Formula; Case; Method; Remark; Result
2L α-In2Se3 (AbBcA/BaCcB, tetrahedral sides outward); with -1% biaxial strain applied, stacking notation starts at the bottom, capitals mark anions; optB86b-vdW; "not checked against measurements; a layer's own planes slip at some shifts, so it may keep its form only by symmetry"; "VBM energy with the top-side vacuum level set to zero -5.123 eV; E_CBM − E_vac (top side) -4.575 eV"
amorphous In-Ga oxide (In:Ga = 1:5); O atom (bonded to 1 In and 3 Ga at 1.98 to 2.29 Å), defect-free, quenched sample 1; LAK on r2SCAN geometries; "such values missed their lab check; a learned potential made the glass; the sign means little, as η is near 1"; ¹⁷O quadrupolar coupling constant C_Q -0.78 MHz
InGaZnO4 quenched into the amorphous state at 270 K ps⁻¹; "In atom (bonded to 5 O; 2.84 Å from the defect) at interstitial H (charge +1; as a hydroxyl; nearest metals Ga at 2.4 Å, Ga at 2.6 Å, In at 2.7 Å, In at 2.8 Å and Ga at 2.9 Å)"; DFT (r2SCAN); "not checked against measurements; a learned potential made the glass; without the cell's charged background, about 0.2 eV higher per unit of positive charge; with the core hole its sign may differ"; "initial-state chemical shift of the In 1s binding energy from its mean in the defect-free film 0.17 eV; In 1s BE shift (initial state only, same atom, defective minus pristine) 0.19 eV"
elemental silicon-I; C_i center, charge +1, C2v symmetry, local vibrational mode: the highest of 2, mainly a stretch of Si-C; DFT (r2SCAN); -; "harmonic wavenumber 876 cm^-1; harmonic frequency calculated in the 64-atom host supercell 871 cm^-1; harmonic frequency with ¹³C substituted for ¹²C at the defect C atom 851 cm^-1; ω_harm (²⁸Si → ³⁰Si at one Si 1.77 Å from defect C) 869 cm^-1"
α-aluminium oxide; (H_i–C_O) defect complex, in the q = +1 charge state; DFT (r2SCAN); such values missed their lab check; "initial-state ΔBE(O 1s) vs. defect-free crystal (single atom at r = 3.0 Å from defect center) 0.11 eV; ΔEB(O 1s) relative to the perfect crystal (initial state, mean of 2 atoms 4.2 Å from the defect centre) 0.55 eV; ΔEB(O 1s) relative to the perfect crystal (initial state, mean of 2 atoms 4.5 Å from the defect centre) 0.65 eV; initial-state ΔBE(O 1s) vs. defect-free crystal (single atom at r = 5.0 Å from defect center) 0.51 eV"
strontium-doped wurtzite Zn0.67Mg0.33O (8.33% of cation sites); fully relaxed, one Zn28Mg16Sr4O48 SQS, uniform switching through the layered hexagonal (P6_3/mmc) structure; DFT-LDA; "the same calculation in r2SCAN+rVV10 missed its lab check; real films switch at far lower fields"; "intrinsic coercive field from the maximum slope of the switching path, forward 12.0 MV/cm; intrinsic coercive field from max. dE/dP along the path, backward switching 13.2 MV/cm"
MoHCp2 adsorbed on Mo(110); -; RPBE//rev-vdW-DF2; the same calculation in rev-vdW-DF2 missed its lab check; reaction energy of formation from solid molybdenum, gaseous CH4 and gaseous H2 11.15 eV
reaction AlH2(dmap)* → AlH(dmap)* + H* on Cu(111); dmap: 1-dimethylamino-2-propoxide; r2SCAN+rVV10//rev-vdW-DF2; the same calculation in rev-vdW-DF2 missed its lab check; "activation energy from the adsorbed reactant 0.00 eV; apparent activation energy relative to the gas-phase reactant -2.12 eV"